Simulation summary

1. bare Mo(110), surface Mo atom (bonded to 10 Mo, and to Cl and Al of the adsorbate; 0.1 Å above the adsorbate-free surface's top heavy atom) beside intact adsorbed AlCl3, coverage 0.89 per nm²: r2SCAN+rVV10 (remark: at best metastable, as a reacted form is lower) shortest Mo–Mo bond 2.70 angstrom, longest Mo-Mo bond distance 3.16 angstrom, surface–adsorbate Mo–Cl bond length 2.56 angstrom, surface–adsorbate Mo–Al bond length 2.98 angstrom
2. dissociative electron attachment to gas-phase B(CF₃)₃ forming CF₃⁻ and B(CF₃)₂: r2SCAN-D4//ωB97X-D3(BJ) (remark: not checked against measurements) thermochemical threshold at 0 K 2.50 eV
3. the reaction CH2CCH* → CH2C* + CH* on Ru/Si-terminated CsCl-type RuSi(110): harmonic transition-state theory on RPBE//rev-vdW-DF2 log₁₀ of the forward rate constant kf (s⁻¹) at 200 °C 3.5, log₁₀ of the forward rate constant kf (s⁻¹) at 300 °C 5.2, log₁₀ of the forward rate constant kf (s⁻¹) at 400 °C 6.4, lg(k_rev/s⁻¹) at 300 °C, site-normalised, unit coverages 5.8
4. HfRhGe (Pnma), r2SCAN structure, axes b < a < c: DFT (PBEsol) ρ₀λ product along a (constant mean free path approximation) 22.2 ×10⁻¹⁶ Ω m², ρ₀λ product along b (constant mean free path approximation) 15.6 ×10⁻¹⁶ Ω m², product of bulk resistivity and electron mean free path for current along c, with constant mean free path 13.7 ×10⁻¹⁶ Ω m², ρλ product (constant mean free path, from the direction-averaged conductivity) 16.5 ×10⁻¹⁶ Ω m²
5. Au_2 on clean TiC(100), adsorption only, no surface reaction: DFT (PBEsol) (remark: the same calculation in r2SCAN+rVV10 missed its lab check) energy of the heaped or upright form less the flat-lying form 0.18 eV
6. amorphous InGaZnO_x (In/Ga/Zn molar ratio 3/1/2), O atom (bonded to 1 Ga and 2 Zn at 1.80 to 1.89 Å), undefected host, quenched structure no. 6: HSE06 on r2SCAN geometries (remark: such values missed their lab check; a learned potential made the glass) ¹⁷O quadrupole coupling C_Q (eQV_zz/h) 4.98 MHz
7. magnesium at the Σ5 (210)[001] symmetric tilt grain boundary in fcc iridium, Ir substitutional site, 3.7 Å off the boundary plane, 1 solute/0.83 nm²: DFT (r2SCAN) (remark: this method missed its lab check) energy change on moving the solute from a substitutional site in bulk Ir to the segregation site -0.06 eV
8. copper interstitial in amorphous Zn₂SiO₄, charge: +2, configurational average over supercells: DFT (r2SCAN) (remark: a learned potential made the glass) atoms-in-molecules charge of Cu in the pre-migration state 1.15 e, initial-state total magnetic moment for migration 1 Bohr magnetons, closest-atom distance from Cu at the starting site for migration 1.83 angstrom, lattice strain energy of the amorphous network before the migration jump 2.50 eV
9. reactant complex of the gas-phase reaction HfCpCl3 + Si(OOH)(OSiH3)3 → Hf(OOSi(OSiH3)3)Cl3 + CpH, singlet; second reactant: a molecular model of a hydroperoxide; surface modeled: silica: PBE0-D3(BJ)//ωB97X-D3(BJ) (remark: not checked against measurements) ΔH(298 K) relative to separated reactants -52.5 kJ/mol
10. SrTiO₃ (perovskite, 4 f.u.) with Al-for-Ti substitution (×1) and interstitial H (×1), lowest-energy config. found, stress = 0, SG P1, pseudocubic a ≤ b ≤ c: r2SCAN+rVV10 (remark: not checked against measurements; the cell is polar, so this may be a frozen ferroelectric's response; omits the quantum motion that keeps real SrTiO3 non-polar; includes local shifts around the defects) point-charge polarization with formal ionic charges 13.8 μC/cm2
11. low-density a-InGaZnO₄ (ρ = 4.75 g/cm³), O atom (bonded to 1 In, 1 Ga and 2 Zn at 1.90 to 2.17 Å), undefected host, quenched structure no. 8: LAK on r2SCAN geometries (remark: such values missed their lab check; a learned potential made the glass; the sign means little, as η is near 1) ¹⁷O quadrupole coupling C_Q (eQV_zz/h) -2.01 MHz
12. hydroxylated monoclinic ZrO2(-111), with 4.5 bridging OH per nm², etch step HBr(g) → Br (on 1 Zr) + H (on 1 O) (HBr splitting its H-Br bond, starting over Zr and O), 1.33 nm² supercell: HSE06-D3(BJ)//r2SCAN+rVV10 (remark: not checked against measurements) E(product) − E(separated reactants) -1.86 eV
13. wurtzite zinc oxide, Ga_Zn-V_Zn complex, charge +1, spin 1, about Cs symmetry, nucleus: Ga with 4 O at 1.81 to 1.90 Å, part of the defect, 4.77 Å from the atom with the most spin: DD-PBE0 on HSE06 geometries nuclear quadrupole coupling constant (NQCC) of gallium-69 -20.3 MHz, net spin within the atom's Voronoi cell 0.000 electrons
14. m-phase HfO₂(001) contacted on both sides by Ti₃AlC(001), Hf atom (bonded to 4 O at 1.98 to 2.29 Å, 1 Al at 2.91 Å and 1 Ti at 3.27 Å; 2.6 Å into the monoclinic HfO2(001) from the electrode's outer plane) in a stack: LAK ΔSCF on r2SCAN geometries (remark: atoms' shifts narrowly missed their lab check; one small model of the interface; the stack's own moments are left out; a final state screened by an electron from the metal, up to 1 eV under the poorly screened one; the oxide's binding energies are probably too high) Hf 4f binding-energy shift from gaseous HfF₄ (Fermi-level reference for the solid, vacuum-level reference for the gas) -8.92 eV
15. P21/c monoclinic phase of ZrO₂ with Ti dopants occupying 37.5% of cation sites, cell and ions relaxed to zero stress, single Zr₂₀Ti₁₂O₆₄ SQS cell: DFT (PBEsol) (remark: not checked against measurements) calculated band-gap energy (counting any defect levels) 2.70 eV
16. diamond cubic silicon (Fd-3m), point defect Ni_Si, net spin moment: 1 μB for charge -1, 2 μB for charge -2: DD-r2SCAN (remark: the spin is unsure; such values missed their lab check) E(q = -1, Req of q = -2) − E(q = -1, Req of q = -1) 0.12 eV, SHR in charge state -1, from the geometry of charge state -2 5.8, ħΩ (charge -1, -1/-2 configuration coordinate) 21 meV, E(q = -2, Req of q = -1) − E(q = -2, Req of q = -2) 0.12 eV, SHR in charge state -2, from the geometry of charge state -1 5.8, ħΩ (charge -2, -1/-2 configuration coordinate) 21 meV
17. W (Im-3m), jump of one solute Mo atom into a neighboring W vacancy, 2.74 Å jump with fractional vector 0.5, 0.5, 0.5: RPBE + a wind-force scattering model (remark: the same calculation in r2SCAN missed its lab check; the calculated sign isn't robust; its sign is often wrong in transition metals) wind effective valence times resistivity, K, with the current parallel to the atomic jump (negative sign for a wind force along the electron flow) -2 μΩ-cm
18. water-solvated [Cu(C₃H₆NO₂)(H₂O)] complex, distorted T-shaped, singlet, ligand bound by 1 amine N and 1 carboxyl O; ligand, in any protonation state: L-alaninate: ωB97M-V/SMD//B3LYP-D4 with no outer waters net atomic charge of copper from intrinsic atomic orbitals 0.71 e, intrinsic atomic orbital charge on the L-alaninate ligand -0.81 e, total IAO partial charge of the H₂O ligand 0.10 e, IAO charge on the most positive H 0.442 e
19. gaseous CrBr, name: chromium monobromide: ωB97M-V//ωB97X-D3(BJ) change in cation energy upon geometry optimization from the neutral structure -0.07 eV
20. gas-phase reaction B(OMe)3 + H2O → B(OH)(OMe)2 + MeOH: transition-state theory on PBE0-D3(BJ) (remark: not checked against measurements; the barrier from the reactants' complex may be much higher) log10 k_eff (s⁻¹) per molecule at 100 Pa co-reactant pressure and 200 °C -7.0, log10 k_eff (s⁻¹) per molecule at 100 Pa co-reactant pressure and 300 °C -5.3, log10 k_eff (s⁻¹) per molecule at 100 Pa co-reactant pressure and 400 °C -4.1
21. the second intermediate in the aqueous cleavage of the Si-N bond of SiF2-NH in the ring SiF2NH(SiH2NH)2 (a cluster model of silicon nitride) by F⁻, 3 further explicit waters, etchant at 1 mol/L, associative path; at this point: adduct: B3LYP-D4/C-PCM interatomic distance r(Si-N) for the bond to the departing group 2.062 angstrom, new Si–O bond length 1.648 angstrom, angle between the newly bound group and the leaving group at the reaction center 89 °
22. cation-deficient wurtzite GaN with 4.17% of cation sites vacant to compensate Ge on 12.5% of cation sites, zero stress, single Ga₄₀Ge₆N₄₈ SQS, lowest-energy unconstrained switching path found, 48 f.u. reversed: HSE06 on r2SCAN+rVV10 geometries (remark: not checked against measurements) polarization reversal barrier 99.4 meV per formula unit
23. wurtzite aluminum nitride, point defect Tc_Al, minimum-energy configuration at every charge state: DFT (r2SCAN) (remark: not checked against measurements) relaxation volume for q = +2, EF at the VBM 5.0 Å³, ΔV_rel (q = +2, EF = EC) 18.5 Å³, strain derivative of the defect formation energy, dE_f/dε, for biaxial tension in the (001) plane, q = +2, EF at the VBM 54 meV/%, linear coefficient of E_f(ε) for uniaxial stress in the [100] direction, ε > 0 in tension, charge state +2, εF at the VBM 19 meV/%
24. gaseous CH3N(CH3)CHO, 10 Pa in 100 Pa N₂: unimolecular rate theory on CCSD(T)//PBE0-D3(BJ) (remark: the same calculation in ωB97M-V missed its lab check on main-group rates; faster routes may be missing) log10 of the summed rate of all one-step unimolecular decomposition pathways in s⁻¹ at 100 °C -32.9, log10 of the summed rate of all one-step unimolecular decomposition pathways in s⁻¹ at 200 °C -23.0, log10 of the summed rate of all one-step unimolecular decomposition pathways in s⁻¹ at 300 °C -16.5, log10 of the summed rate of all one-step unimolecular decomposition pathways in s⁻¹ at 400 °C -11.9, decomposition temperature at a total one-step unimolecular rate of 0.01 s⁻¹ 775 °C